Computed values

Q: What does optPBE-vdW give for neutral He_{i} in monoclinic MgLaCu2Ga2 intermetallic [C2/m, no. 12] (24-atom host supercell)?
A: The density of states within about 0.4 eV of the Fermi energy is 0.502 states/eV per atom.

Task: estimate the GGA-PBEsol result for neutral Vac_{Au} in tetragonal Ti5Au2Al intermetallic [I4/mmm, no. 139] (32-atom host supercell).
Answer: density of states within about 0.4 eV of the Fermi energy 1.121 states/eV per atom

Task: estimate the HSE result for Ag_{Pd} in rhombohedral palladium tin antimonide (Pd2Sn4Sb) [R-3m, no. 166] (substituted fraction x = 1/8).
Answer: density of states within about 0.4 eV of the Fermi energy 0.380 states/eV per atom

Q: What does GGA-PBEsol give for hexagonal Nb2FeGa3 intermetallic [P63/mmc, no. 194]?
A: The density of states within about 0.4 eV of the Fermi energy is 0.683 states/eV per atom, the spin polarization near EF is -8.43 %, the G_VRH is 98.19 GPa, the Young's modulus (Voigt–Reuss–Hill average) is 248.6 GPa, the second-order elastic constant C11 is 295.2 GPa and the second-order elastic constant C12 is 119.2 GPa.

Q: What does SG4 give for tetragonal La2Cu4Ge3As [P4mm, no. 99]?
A: The density of states within about 0.4 eV of the Fermi energy is 0.260 states/eV per atom.

Task: estimate the r2SCAN+D3(BJ)+SOC result for neutral Vac_{Ta} (site 1 of 2) in tetragonal zirconium tantalum carbide (ZrTa3C4) [I4/mmm, no. 139] (40-atom host supercell).
Answer: density of states within about 0.4 eV of the Fermi energy 0.246 states/eV per atom

Task: estimate the vdW-DF-cx result for FeIr4Al3 [P4/mmm].
Answer: density of states within about 0.4 eV of the Fermi energy 0.659 states/eV per atom, spin polarization near EF -64.03 % and maximum local spin moment 3.058 μ_B

Q: What does WC give for neutral Li_{i} in tetragonal lithium vanadium oxide (LiVO2) [I41/amd, no. 141] (32-atom host supercell)?
A: The density of states within about 0.4 eV of the Fermi energy is 0.468 states/eV per atom, the total magnetic moment per cell is 0.000 μ_B and the maximum local spin moment is 1.602 μ_B.

Task: estimate the optB88-vdW result for Cu3Au-type PtCu3.
Answer: density of states within about 0.4 eV of the Fermi energy 0.488 states/eV per atom

Task: estimate the GGA-PBEsol result for Sn substituting for C in Si4CGe3 [P3m1] (1 in 4).
Answer: density of states within about 0.4 eV of the Fermi energy 0.189 states/eV per atom

Task: estimate the HSE result for P_{Te} in NiAs-type palladium monotelluride (substituted fraction x = 1/16).
Answer: density of states within about 0.4 eV of the Fermi energy 0.397 states/eV per atom

Q: What does MVS give for Be_{Si} in trigonal tantalum disilicide [P3112, no. 151] (substituted fraction x = 1/18)?
A: The density of states within about 0.4 eV of the Fermi energy is 0.247 states/eV per atom.